Relaxed structures from a DFT study of interstitial H inside the layer in free-standing monolayer GaS

They can include metastable forms and reference structures, such as a clean host or a free molecule. Learned potentials proposed many of the starting structures, and made any amorphous part.

A slab (Ga72HS72, charge +1), relaxed in HSE06:
145
Lattice="21.5908 0 0 -10.7954 18.6982 0 0 0 21" pbc="T T F"
S 5.34 17.626 8.148
S 9.074 17.627 8.149
S 0.02 2.09 8.197
S 3.614 2.086 8.199
S 7.208 2.084 8.201
S 10.801 2.086 8.2
S 14.395 2.089 8.199
S 18.003 2.161 8.15
S -1.784 5.205 8.208
S 1.814 5.204 8.199
S 5.41 5.201 8.2
S 9.005 5.201 8.2
S 12.601 5.203 8.2
S 16.199 5.205 8.208
S -3.588 8.317 8.201
S 0.011 8.319 8.2
S 3.609 8.316 8.201
S 7.207 8.314 8.2
S 10.806 8.316 8.201
S 14.404 8.318 8.2
S -5.387 11.433 8.203
S -1.789 11.433 8.203
S 1.808 11.431 8.201
S 5.407 11.427 8.2
S 9.007 11.427 8.199
S 12.607 11.431 8.2
S -7.186 14.549 8.2
S -3.588 14.549 8.203
S 0.01 14.549 8.202
S 3.606 14.542 8.209
S 7.207 14.538 8.198
S 10.808 14.542 8.207
S -8.979 17.667 8.207
S -5.385 17.665 8.2
S -1.791 17.665 8.201
S 1.802 17.667 8.209
Ga 18.001 0.005 8.8
Ga 0.047 0.028 9.268
Ga 3.626 0.012 9.268
Ga 7.207 0.008 9.269
Ga 10.788 0.012 9.27
Ga 14.368 0.027 9.27
Ga -1.752 3.143 9.268
Ga 1.833 3.136 9.267
Ga 5.415 3.128 9.268
Ga 9 3.128 9.269
Ga 12.582 3.136 9.269
Ga 16.167 3.144 9.269
Ga 3.617 6.242 9.268
Ga 7.207 6.239 9.269
Ga 10.798 6.242 9.269
Ga -3.588 6.25 9.271
Ga 0.025 6.251 9.269
Ga 14.39 6.251 9.27
Ga 5.409 9.347 9.269
Ga 9.005 9.347 9.268
Ga -5.388 9.357 9.269
Ga -1.788 9.357 9.269
Ga 1.812 9.354 9.269
Ga 12.603 9.354 9.269
Ga 7.207 12.445 9.268
Ga -7.185 12.469 9.268
Ga -3.588 12.471 9.27
Ga 0.009 12.469 9.27
Ga 3.605 12.453 9.27
Ga 10.809 12.453 9.269
Ga 5.408 15.546 9.269
Ga 9.007 15.546 9.268
Ga -8.976 15.582 9.269
Ga -5.385 15.588 9.269
Ga -1.792 15.588 9.269
Ga 1.799 15.582 9.271
H 17.997 0.003 10.499
Ga 0.047 0.028 11.729
Ga 3.626 0.012 11.73
Ga 7.207 0.008 11.732
Ga 10.788 0.012 11.731
Ga 14.368 0.027 11.731
Ga -1.752 3.143 11.73
Ga 1.833 3.136 11.731
Ga 5.415 3.128 11.731
Ga 9 3.128 11.732
Ga 12.582 3.136 11.733
Ga 16.167 3.143 11.731
Ga 3.617 6.242 11.731
Ga 7.207 6.239 11.731
Ga 10.798 6.242 11.732
Ga -3.588 6.25 11.73
Ga 0.025 6.251 11.731
Ga 14.39 6.251 11.731
Ga 5.409 9.347 11.731
Ga 9.005 9.347 11.731
Ga -5.388 9.357 11.732
Ga -1.788 9.357 11.732
Ga 1.812 9.354 11.732
Ga 12.603 9.354 11.731
Ga 7.207 12.445 11.732
Ga -7.185 12.47 11.731
Ga -3.588 12.471 11.731
Ga 0.009 12.469 11.732
Ga 3.605 12.453 11.731
Ga 10.809 12.453 11.73
Ga 5.408 15.546 11.731
Ga 9.007 15.546 11.73
Ga -8.976 15.582 11.728
Ga -5.385 15.588 11.731
Ga -1.792 15.588 11.732
Ga 1.799 15.582 11.73
Ga 18.001 0.005 12.199
S 0.02 2.089 12.801
S 3.614 2.086 12.8
S 7.207 2.084 12.799
S 10.8 2.086 12.801
S 14.395 2.089 12.802
S 18.003 2.161 12.849
S -1.784 5.205 12.791
S 1.814 5.203 12.8
S 5.41 5.201 12.8
S 9.005 5.201 12.8
S 12.601 5.203 12.8
S 16.199 5.205 12.792
S -3.588 8.317 12.799
S 0.011 8.318 12.8
S 3.609 8.316 12.799
S 7.207 8.314 12.8
S 10.805 8.316 12.799
S 14.403 8.319 12.8
S -5.388 11.433 12.797
S -1.789 11.432 12.798
S 1.808 11.43 12.801
S 5.408 11.427 12.8
S 9.007 11.427 12.8
S 12.606 11.431 12.8
S -7.187 14.549 12.798
S -3.589 14.549 12.798
S 0.01 14.549 12.8
S 3.607 14.542 12.792
S 7.208 14.538 12.801
S 10.808 14.542 12.791
S 9.074 17.627 12.849
S -8.979 17.667 12.79
S -5.385 17.665 12.8
S -1.792 17.665 12.801
S 1.803 17.667 12.792
S 5.34 17.626 12.852

A slab (Ga72HS72, net moment 1 μB), relaxed in HSE06:
145
Lattice="21.5908 0 0 -10.7954 18.6982 0 0 0 21" pbc="T T F"
S -0.014 2.114 8.182
S 3.595 2.076 8.214
S 7.198 2.077 8.208
S 10.796 2.079 8.208
S 14.394 2.08 8.209
S 17.987 2.083 8.204
S -1.8 5.205 8.21
S 1.803 5.205 8.202
S 5.398 5.195 8.208
S 8.997 5.194 8.209
S 12.595 5.195 8.208
S 16.193 5.198 8.208
S -3.596 8.316 8.207
S 0.003 8.316 8.209
S 3.603 8.316 8.209
S 7.198 8.31 8.208
S 10.797 8.31 8.208
S 14.396 8.312 8.209
S -5.392 11.426 8.207
S -1.794 11.43 8.209
S 1.805 11.431 8.209
S 5.404 11.432 8.209
S 8.998 11.426 8.209
S 12.598 11.425 8.208
S -7.188 14.537 8.21
S -3.592 14.543 8.209
S 0.007 14.546 8.209
S 3.606 14.548 8.21
S 10.797 14.536 8.204
S 7.206 14.551 8.208
S -8.972 17.629 8.182
S -5.387 17.657 8.201
S -1.793 17.661 8.209
S 1.806 17.662 8.209
S 5.409 17.664 8.207
S 9.02 17.673 8.249
Ga 0.099 0.057 9.223
Ga 10.801 0.001 9.274
Ga 14.402 0.002 9.273
Ga 17.996 0.011 9.279
Ga 1.794 3.114 9.272
Ga 5.399 3.117 9.273
Ga 8.996 3.116 9.274
Ga 12.594 3.118 9.274
Ga 16.19 3.121 9.274
Ga 19.775 3.129 9.273
Ga -3.6 6.241 9.274
Ga 0.008 6.238 9.273
Ga 3.598 6.236 9.273
Ga 7.197 6.233 9.274
Ga 10.795 6.233 9.274
Ga 14.393 6.235 9.274
Ga 8.997 9.348 9.274
Ga 12.596 9.348 9.274
Ga -5.395 9.351 9.275
Ga -1.796 9.353 9.275
Ga 1.804 9.353 9.274
Ga 5.402 9.353 9.274
Ga -7.191 12.46 9.274
Ga -3.593 12.467 9.275
Ga 0.006 12.469 9.275
Ga 3.604 12.469 9.274
Ga 7.202 12.471 9.274
Ga 10.798 12.46 9.274
Ga -5.39 15.586 9.273
Ga -1.793 15.583 9.274
Ga 1.805 15.585 9.274
Ga 5.406 15.587 9.274
Ga 9.008 15.58 9.279
Ga 12.597 15.561 9.273
Ga -7.202 18.695 9.272
Ga -3.596 18.696 9.273
H 1.337 0.771 10.491
Ga 3.592 -0.001 11.729
Ga 10.799 0.001 11.735
Ga 14.399 0.001 11.736
Ga 17.99 0.01 11.735
Ga 1.795 3.112 11.729
Ga 5.399 3.117 11.733
Ga 8.996 3.116 11.735
Ga 12.593 3.118 11.735
Ga 16.189 3.121 11.736
Ga 19.774 3.128 11.734
Ga -3.6 6.241 11.735
Ga 0.008 6.236 11.735
Ga 3.597 6.235 11.736
Ga 7.197 6.232 11.735
Ga 10.795 6.233 11.736
Ga 14.393 6.235 11.736
Ga 8.997 9.347 11.736
Ga 12.596 9.348 11.736
Ga -5.395 9.351 11.736
Ga -1.796 9.352 11.736
Ga 1.803 9.353 11.736
Ga 5.401 9.352 11.736
Ga -7.191 12.46 11.735
Ga -3.594 12.467 11.736
Ga 0.005 12.468 11.736
Ga 3.603 12.469 11.736
Ga 7.201 12.469 11.736
Ga 10.798 12.46 11.736
Ga -5.391 15.587 11.735
Ga -1.794 15.583 11.736
Ga 1.804 15.584 11.736
Ga 5.405 15.586 11.737
Ga 9.004 15.575 11.735
Ga 12.596 15.561 11.733
Ga -3.597 18.696 11.735
Ga 0.075 0.043 11.793
S -0.013 2.109 12.818
S 3.594 2.075 12.79
S 7.197 2.077 12.8
S 10.796 2.079 12.801
S 14.393 2.08 12.801
S 17.987 2.084 12.806
S -1.8 5.203 12.798
S 1.802 5.201 12.805
S 5.397 5.194 12.8
S 8.996 5.194 12.801
S 12.595 5.195 12.801
S 16.193 5.198 12.801
S -3.596 8.315 12.803
S 0.003 8.314 12.801
S 3.602 8.314 12.801
S 7.198 8.31 12.801
S 10.797 8.31 12.801
S 14.396 8.312 12.802
S -5.393 11.426 12.803
S -1.794 11.43 12.802
S 1.804 11.43 12.802
S 5.403 11.43 12.801
S 8.998 11.425 12.801
S 12.598 11.425 12.801
S -7.19 14.538 12.798
S -3.594 14.544 12.8
S 0.006 14.546 12.802
S 3.605 14.547 12.801
S 7.203 14.547 12.805
S 10.798 14.536 12.806
S -8.976 17.632 12.818
S -5.391 17.659 12.805
S -1.794 17.661 12.8
S 1.804 17.662 12.8
S 5.404 17.663 12.804
S 9.004 17.664 12.775

A slab (Ga72HS72, net moment 1 μB), relaxed in HSE06:
145
Lattice="21.5908 0 0 -10.7954 18.6982 0 0 0 21" pbc="T T F"
S 17.992 2.206 8.016
S 5.281 17.592 8.008
S 9.116 17.59 8.003
S -0.008 2.074 8.235
S 3.599 2.08 8.2
S 7.197 2.078 8.208
S 10.795 2.08 8.201
S 14.402 2.073 8.237
S -1.792 5.2 8.225
S 1.802 5.193 8.2
S 5.399 5.194 8.206
S 8.996 5.194 8.206
S 12.593 5.193 8.201
S 16.187 5.2 8.226
S -3.598 8.315 8.201
S 0.001 8.313 8.202
S 3.599 8.31 8.208
S 7.197 8.309 8.205
S 10.796 8.31 8.208
S 14.394 8.313 8.202
S -5.397 11.426 8.206
S -1.799 11.426 8.207
S 1.796 11.423 8.201
S 5.399 11.424 8.199
S 8.995 11.424 8.199
S 12.598 11.423 8.201
S -7.191 14.54 8.199
S -3.598 14.543 8.206
S -0.005 14.54 8.2
S 3.595 14.532 8.222
S 10.8 14.531 8.221
S 7.197 14.551 8.233
S -8.984 17.662 8.221
S -5.393 17.658 8.201
S -1.803 17.658 8.202
S 1.789 17.662 8.223
Ga 7.2 18.69 8.77
Ga 3.612 0.005 9.272
Ga 10.783 0.005 9.273
Ga 1.807 3.12 9.273
Ga 5.397 3.117 9.271
Ga 8.998 3.117 9.271
Ga 12.588 3.12 9.274
Ga 16.229 3.106 9.263
Ga 19.757 3.106 9.262
Ga -3.598 6.244 9.274
Ga 0.011 6.24 9.273
Ga 3.599 6.231 9.271
Ga 7.197 6.232 9.272
Ga 10.795 6.231 9.271
Ga 14.384 6.24 9.274
Ga -5.398 9.348 9.271
Ga -1.799 9.349 9.271
Ga 1.798 9.35 9.27
Ga 5.399 9.349 9.27
Ga 8.995 9.349 9.27
Ga 12.597 9.349 9.271
Ga -7.197 12.465 9.27
Ga -3.598 12.465 9.271
Ga 0.001 12.465 9.27
Ga 3.597 12.451 9.271
Ga 7.197 12.457 9.271
Ga 10.798 12.451 9.271
Ga -8.985 15.575 9.27
Ga -5.397 15.582 9.27
Ga -1.799 15.582 9.27
Ga 1.789 15.576 9.272
Ga 5.387 15.616 9.257
Ga 9.008 15.616 9.255
Ga -3.598 18.696 9.271
Ga 3.624 18.672 9.26
Ga 10.771 18.671 9.256
H 17.993 -0.001 10.496
Ga 3.611 0.005 11.73
Ga 10.783 0.005 11.731
Ga 1.806 3.12 11.73
Ga 5.397 3.117 11.733
Ga 8.998 3.117 11.734
Ga 12.589 3.12 11.732
Ga 16.229 3.109 11.745
Ga 19.756 3.109 11.744
Ga -3.598 6.245 11.732
Ga 0.011 6.241 11.731
Ga 3.599 6.231 11.733
Ga 7.197 6.233 11.733
Ga 10.795 6.231 11.734
Ga 14.383 6.241 11.731
Ga -5.398 9.349 11.733
Ga -1.799 9.349 11.733
Ga 5.399 9.35 11.733
Ga 8.995 9.35 11.733
Ga 1.798 9.35 11.732
Ga 12.596 9.35 11.732
Ga -7.197 12.465 11.732
Ga -3.598 12.466 11.732
Ga 0.001 12.465 11.733
Ga 3.597 12.452 11.729
Ga 7.197 12.458 11.728
Ga 10.797 12.452 11.729
Ga -8.986 15.576 11.728
Ga -5.398 15.582 11.732
Ga -1.799 15.582 11.733
Ga 1.789 15.576 11.729
Ga 5.388 15.618 11.739
Ga 9.006 15.618 11.737
Ga -3.598 18.696 11.733
Ga 3.625 18.671 11.742
Ga 10.769 18.672 11.738
Ga 17.989 0.008 12.223
S -0.008 2.072 12.766
S 3.599 2.079 12.803
S 7.197 2.077 12.796
S 10.795 2.079 12.804
S 14.402 2.072 12.768
S -1.791 5.203 12.78
S 1.801 5.193 12.803
S 5.399 5.194 12.799
S 8.995 5.194 12.799
S 12.593 5.193 12.804
S 16.185 5.203 12.781
S -3.598 8.316 12.804
S 0.002 8.314 12.802
S 3.599 8.31 12.795
S 7.197 8.31 12.798
S 10.795 8.311 12.796
S 14.393 8.315 12.802
S -5.398 11.427 12.797
S -1.799 11.427 12.797
S 1.797 11.424 12.801
S 5.4 11.426 12.802
S 8.995 11.426 12.801
S 12.597 11.425 12.801
S -7.193 14.541 12.802
S -3.599 14.543 12.797
S -0.004 14.54 12.803
S 3.596 14.533 12.777
S 10.797 14.534 12.776
S 7.197 14.553 12.763
S -8.987 17.662 12.777
S -5.394 17.658 12.801
S -1.803 17.658 12.802
S 1.789 17.662 12.778
S 17.993 2.219 12.997
S 5.281 17.591 12.989
S 9.11 17.593 12.984

A slab (Ga72HS72, charge -1), relaxed in HSE06:
145
Lattice="21.5908 0 0 -10.7954 18.6982 0 0 0 21" pbc="T T F"
S 5.367 17.642 8.148
S -0.002 2.077 8.215
S 3.594 2.072 8.207
S 7.195 2.075 8.193
S 10.793 2.075 8.192
S 14.393 2.072 8.206
S 17.989 2.078 8.211
S -1.802 5.221 8.155
S 1.792 5.193 8.207
S 5.393 5.191 8.194
S 8.994 5.192 8.193
S 12.595 5.191 8.194
S 16.195 5.193 8.206
S -3.602 8.311 8.202
S -0.001 8.311 8.202
S 3.595 8.31 8.193
S 7.194 8.309 8.192
S 10.794 8.309 8.192
S 14.393 8.31 8.193
S -5.399 11.426 8.195
S -1.802 11.426 8.196
S 1.796 11.426 8.195
S 5.394 11.426 8.192
S 8.994 11.428 8.193
S 12.594 11.426 8.192
S -7.198 14.54 8.201
S -3.6 14.541 8.196
S -0.003 14.541 8.195
S 3.594 14.539 8.2
S 7.192 14.546 8.205
S 10.796 14.546 8.206
S -8.974 17.644 8.155
S -5.398 17.658 8.202
S -1.802 17.657 8.195
S 1.794 17.658 8.2
S 8.994 17.657 8.212
Ga -1.803 3.14 9.271
Ga 1.789 3.11 9.278
Ga 5.391 3.11 9.262
Ga 8.994 3.111 9.257
Ga 12.596 3.11 9.261
Ga 16.199 3.11 9.277
Ga -3.583 6.225 9.272
Ga -0.021 6.225 9.272
Ga 3.59 6.23 9.262
Ga 7.192 6.23 9.257
Ga 10.796 6.23 9.257
Ga 14.398 6.231 9.261
Ga -5.398 9.348 9.263
Ga -1.801 9.347 9.265
Ga 1.795 9.348 9.263
Ga 5.392 9.35 9.257
Ga 12.596 9.35 9.257
Ga 8.994 9.351 9.256
Ga -7.198 12.466 9.262
Ga -3.6 12.465 9.261
Ga -0.003 12.465 9.261
Ga 3.595 12.466 9.262
Ga 7.192 12.47 9.26
Ga 10.796 12.47 9.26
Ga -8.995 15.6 9.272
Ga -5.401 15.581 9.265
Ga -1.801 15.58 9.261
Ga 1.798 15.581 9.264
Ga 5.392 15.599 9.271
Ga 8.994 15.59 9.277
Ga -10.776 18.684 9.272
Ga -7.214 18.684 9.272
Ga -3.601 18.695 9.263
Ga -0.002 18.695 9.262
Ga 3.61 18.684 9.271
Ga 7.167 18.681 9.264
H 19.783 1.031 10.928
Ga 18.152 0.091 11.682
Ga 21.446 0.079 11.694
Ga 19.788 2.953 11.694
Ga 1.798 3.116 11.74
Ga 5.394 3.109 11.721
Ga 8.994 3.111 11.718
Ga 12.594 3.108 11.721
Ga 16.19 3.116 11.739
Ga -3.56 6.205 11.74
Ga -0.043 6.205 11.74
Ga 3.59 6.233 11.721
Ga 7.192 6.23 11.717
Ga 10.796 6.23 11.717
Ga 14.398 6.234 11.721
Ga -5.395 9.346 11.723
Ga -1.801 9.344 11.726
Ga 1.792 9.346 11.723
Ga 5.392 9.35 11.718
Ga 8.994 9.351 11.717
Ga 12.596 9.35 11.718
Ga -7.198 12.47 11.722
Ga -3.6 12.465 11.723
Ga -0.002 12.465 11.723
Ga 3.596 12.471 11.722
Ga 7.19 12.469 11.719
Ga 10.798 12.469 11.72
Ga -9.001 15.629 11.74
Ga -5.403 15.582 11.726
Ga -1.801 15.58 11.723
Ga 1.801 15.583 11.725
Ga 5.4 15.634 11.739
Ga 8.994 15.579 11.739
Ga -7.243 18.675 11.74
Ga -3.605 18.693 11.723
Ga 0.003 18.693 11.722
Ga 3.645 18.674 11.739
S 0.039 2.1 12.849
S 3.609 2.072 12.788
S 7.199 2.076 12.786
S 10.79 2.076 12.786
S 14.379 2.072 12.786
S -1.801 5.179 12.815
S 1.8 5.206 12.788
S 5.396 5.193 12.783
S 8.994 5.193 12.78
S 12.592 5.193 12.782
S 16.187 5.206 12.787
S -3.601 8.31 12.784
S -0.001 8.31 12.784
S 3.598 8.313 12.786
S 7.195 8.309 12.78
S 10.793 8.309 12.78
S 14.39 8.313 12.786
S -5.399 11.426 12.787
S -1.801 11.428 12.788
S 1.797 11.427 12.786
S 5.393 11.423 12.785
S 8.994 11.425 12.781
S 12.595 11.422 12.786
S -7.199 14.541 12.784
S -3.599 14.541 12.788
S -0.003 14.541 12.788
S 3.598 14.542 12.782
S 7.185 14.532 12.785
S 10.803 14.532 12.786
S -9.01 17.665 12.815
S -5.399 17.659 12.784
S -1.801 17.657 12.786
S 1.798 17.659 12.782
S 5.413 17.668 12.811
S 17.948 2.103 12.851
S 8.996 17.607 12.852

A slab (Ga72HS72, charge +1), relaxed in rev-vdW-DF2:
145
Lattice="21.6599 0 0 -10.83 18.7581 0 0 0 21" pbc="T T F"
S 18.05 2.166 8.116
S 5.344 17.674 8.117
S 9.097 17.674 8.115
S 0.01 2.089 8.173
S 3.615 2.086 8.173
S 7.22 2.085 8.175
S 10.825 2.086 8.174
S 14.43 2.09 8.172
S -1.8 5.215 8.184
S 1.81 5.214 8.174
S 5.417 5.212 8.174
S 9.023 5.212 8.174
S 12.63 5.214 8.174
S 16.24 5.215 8.184
S -3.61 8.337 8.175
S 0.001 8.339 8.174
S 3.611 8.336 8.176
S 7.22 8.335 8.174
S 10.83 8.337 8.175
S 14.439 8.339 8.174
S -5.415 11.463 8.177
S -1.805 11.463 8.177
S 1.804 11.461 8.174
S 5.415 11.457 8.174
S 9.026 11.457 8.174
S 12.636 11.461 8.174
S -7.22 14.589 8.175
S -3.61 14.59 8.177
S 0 14.589 8.175
S 3.609 14.583 8.183
S 7.22 14.578 8.173
S 10.831 14.583 8.185
S -9.019 17.718 8.185
S -5.413 17.715 8.174
S -1.808 17.716 8.174
S 1.799 17.718 8.183
Ga 18.05 0 8.792
Ga 0.032 0.02 9.269
Ga 3.628 0.007 9.27
Ga 7.22 0.002 9.269
Ga 10.812 0.006 9.27
Ga 14.406 0.021 9.269
Ga -1.77 3.145 9.269
Ga 1.829 3.14 9.269
Ga 5.422 3.132 9.269
Ga 9.018 3.132 9.269
Ga 12.612 3.14 9.269
Ga 16.21 3.144 9.269
Ga -3.61 6.264 9.271
Ga 0.015 6.264 9.27
Ga 3.618 6.256 9.269
Ga 7.22 6.253 9.269
Ga 10.822 6.256 9.269
Ga 14.425 6.265 9.27
Ga -5.416 9.381 9.269
Ga -1.804 9.381 9.269
Ga 1.807 9.378 9.269
Ga 5.417 9.37 9.269
Ga 9.024 9.37 9.269
Ga 12.633 9.378 9.269
Ga -7.219 12.503 9.269
Ga -3.61 12.505 9.269
Ga -0.001 12.503 9.269
Ga 3.607 12.487 9.27
Ga 7.22 12.478 9.269
Ga 10.833 12.486 9.27
Ga -9.015 15.626 9.271
Ga -5.413 15.631 9.269
Ga -1.807 15.632 9.269
Ga 1.795 15.626 9.271
Ga 5.416 15.591 9.269
Ga 9.023 15.593 9.269
H 18.051 -0.001 10.5
Ga 0.033 0.021 11.73
Ga 3.628 0.007 11.73
Ga 7.22 0.002 11.73
Ga 10.813 0.006 11.729
Ga 14.406 0.022 11.729
Ga -1.769 3.145 11.729
Ga 1.829 3.14 11.731
Ga 5.422 3.131 11.73
Ga 9.018 3.132 11.73
Ga 12.612 3.14 11.731
Ga 16.21 3.144 11.73
Ga -3.609 6.264 11.728
Ga 0.015 6.264 11.73
Ga 3.618 6.255 11.73
Ga 7.22 6.252 11.73
Ga 10.822 6.256 11.73
Ga 14.426 6.264 11.73
Ga -5.416 9.381 11.73
Ga -1.804 9.381 11.73
Ga 1.807 9.378 11.73
Ga 5.416 9.37 11.73
Ga 9.024 9.37 11.73
Ga 12.633 9.378 11.73
Ga -7.219 12.503 11.73
Ga -3.61 12.505 11.73
Ga -0.001 12.503 11.73
Ga 3.607 12.487 11.73
Ga 7.22 12.478 11.731
Ga 10.833 12.486 11.729
Ga -9.014 15.626 11.728
Ga -5.413 15.631 11.73
Ga -1.807 15.631 11.73
Ga 1.796 15.626 11.728
Ga 5.417 15.591 11.729
Ga 9.023 15.593 11.73
Ga 18.05 0 12.21
S 0.01 2.09 12.826
S 3.616 2.087 12.826
S 7.22 2.084 12.824
S 10.825 2.086 12.825
S 14.431 2.09 12.827
S -1.8 5.215 12.816
S 1.81 5.214 12.826
S 5.417 5.211 12.825
S 9.023 5.211 12.825
S 12.631 5.214 12.825
S 16.241 5.214 12.815
S -3.61 8.337 12.825
S 0.001 8.339 12.825
S 3.61 8.336 12.824
S 7.22 8.335 12.825
S 10.83 8.337 12.824
S 14.439 8.339 12.825
S -5.415 11.463 12.822
S -1.805 11.463 12.823
S 1.804 11.461 12.825
S 5.415 11.458 12.825
S 9.026 11.457 12.826
S 12.637 11.461 12.825
S -7.22 14.589 12.825
S -3.61 14.59 12.822
S 0 14.589 12.824
S 3.609 14.583 12.816
S 7.22 14.578 12.827
S 10.831 14.584 12.815
S -9.019 17.718 12.815
S -5.413 17.715 12.825
S -1.807 17.715 12.825
S 1.799 17.718 12.816
S 18.05 2.167 12.882
S 5.343 17.674 12.881
S 9.096 17.675 12.885

A slab (Ga72HS72, net moment 1 μB), relaxed in rev-vdW-DF2:
145
Lattice="21.6599 0 0 -10.83 18.7581 0 0 0 21" pbc="T T F"
S -0.003 2.082 8.179
S 3.607 2.083 8.17
S 7.217 2.083 8.17
S 10.827 2.084 8.171
S 14.432 2.088 8.167
S 18.034 2.107 8.155
S -1.806 5.211 8.177
S 1.802 5.209 8.17
S 5.413 5.209 8.17
S 9.023 5.21 8.17
S 12.632 5.212 8.17
S 16.241 5.215 8.175
S -3.611 8.337 8.17
S -0.001 8.337 8.17
S 3.608 8.335 8.17
S 7.218 8.336 8.17
S 10.829 8.336 8.171
S 14.439 8.339 8.169
S -5.415 11.463 8.17
S -1.805 11.464 8.17
S 1.805 11.464 8.171
S 5.413 11.461 8.172
S 9.025 11.46 8.171
S 12.636 11.462 8.17
S -7.22 14.589 8.171
S -3.609 14.59 8.17
S 0.001 14.59 8.171
S 3.61 14.589 8.166
S 7.22 14.582 8.168
S 10.832 14.584 8.175
S -9.025 17.715 8.177
S -5.415 17.715 8.17
S -1.805 17.716 8.171
S 1.805 17.716 8.166
S 5.414 17.715 8.198
S 9.037 17.691 8.154
Ga 18.113 0.037 9.217
Ga 7.219 -0.001 9.262
Ga 10.831 -0.001 9.262
Ga 14.43 0.006 9.263
Ga 21.638 0.004 9.27
Ga 1.806 3.127 9.265
Ga 5.412 3.125 9.261
Ga 9.021 3.126 9.262
Ga 12.628 3.129 9.262
Ga 16.227 3.133 9.266
Ga 19.847 3.104 9.269
Ga -3.608 6.254 9.264
Ga -0.003 6.252 9.263
Ga 3.607 6.251 9.261
Ga 7.217 6.251 9.261
Ga 10.827 6.253 9.262
Ga 14.435 6.257 9.263
Ga -5.415 9.379 9.262
Ga -1.805 9.379 9.261
Ga 1.804 9.379 9.262
Ga 5.412 9.376 9.262
Ga 9.023 9.376 9.263
Ga 12.634 9.379 9.262
Ga -7.22 12.505 9.262
Ga -3.609 12.506 9.261
Ga 0 12.506 9.262
Ga 3.609 12.507 9.262
Ga 7.219 12.499 9.263
Ga 10.831 12.499 9.264
Ga -9.023 15.633 9.265
Ga -5.415 15.631 9.262
Ga -1.805 15.631 9.262
Ga 1.807 15.633 9.261
Ga 5.416 15.62 9.264
Ga 9.022 15.614 9.267
Ga -7.221 18.756 9.264
H 19.528 0.854 10.532
Ga 7.221 -0.001 11.722
Ga 10.834 -0.001 11.723
Ga 14.439 0.007 11.717
Ga 21.639 0.003 11.731
Ga 18.159 0.064 11.745
Ga 1.807 3.127 11.724
Ga 5.413 3.125 11.721
Ga 9.022 3.126 11.722
Ga 12.629 3.129 11.723
Ga 16.229 3.134 11.726
Ga 19.847 3.106 11.73
Ga -3.608 6.255 11.723
Ga -0.002 6.254 11.722
Ga 3.608 6.252 11.721
Ga 7.217 6.251 11.721
Ga 10.827 6.253 11.722
Ga 14.435 6.258 11.723
Ga -5.415 9.38 11.722
Ga -1.805 9.38 11.722
Ga 1.805 9.38 11.722
Ga 5.413 9.377 11.722
Ga 9.023 9.376 11.722
Ga 12.634 9.379 11.722
Ga -7.219 12.505 11.722
Ga -3.609 12.506 11.721
Ga 0.001 12.507 11.722
Ga 3.611 12.51 11.723
Ga 7.219 12.499 11.723
Ga 10.832 12.499 11.723
Ga -9.022 15.633 11.724
Ga -5.414 15.631 11.722
Ga -1.803 15.632 11.722
Ga 1.809 15.634 11.722
Ga 5.421 15.628 11.718
Ga 9.024 15.615 11.727
Ga -7.219 18.756 11.723
S 0 2.084 12.817
S 3.61 2.083 12.815
S 7.218 2.083 12.813
S 10.827 2.084 12.813
S 14.432 2.086 12.818
S 18.032 2.113 12.845
S -1.804 5.217 12.814
S 1.804 5.211 12.815
S 5.413 5.21 12.813
S 9.022 5.21 12.813
S 12.632 5.212 12.814
S 16.24 5.218 12.813
S -3.61 8.34 12.814
S 0.001 8.34 12.814
S 3.608 8.336 12.813
S 7.218 8.335 12.814
S 10.829 8.336 12.814
S 14.439 8.34 12.815
S -5.414 11.464 12.813
S -1.804 11.465 12.813
S 1.807 11.466 12.813
S 5.413 11.461 12.814
S 9.025 11.46 12.815
S 12.637 11.461 12.815
S -7.217 14.588 12.815
S -3.608 14.59 12.813
S 0.003 14.591 12.812
S 3.614 14.595 12.816
S 7.218 14.582 12.818
S 10.834 14.582 12.814
S -9.018 17.713 12.815
S -5.412 17.715 12.814
S -1.802 17.716 12.813
S 1.812 17.717 12.816
S 5.439 17.73 12.762
S 9.041 17.687 12.846
